Simulation summary

Rh4IrCu in C2/m, no. 12; r²SCAN; distance between the nearest rhodium and copper atoms 2.66 Å; nearest-neighbour Rh–Rh distance 2.66 Å; distance between the nearest iridium and copper atoms 2.67 Å
TiAl3-type TaGa3; r²SCAN; nearest-neighbour Ga–Ga distance 2.68 Å; distance between the nearest tantalum and gallium atoms 2.68 Å
K2Ti2O3Se2 in C2/m, no. 12; r²SCAN; distance between the nearest titanium and oxygen atoms 1.87 Å; distance between the nearest titanium and selenium atoms 2.32 Å; distance between the nearest potassium and oxygen atoms 2.98 Å
Zr6Co2In in Immm; r²SCAN; nearest-neighbour Co–Co distance 2.52 Å; distance between the nearest zirconium and cobalt atoms 2.54 Å; distance between the nearest zirconium and indium atoms 2.93 Å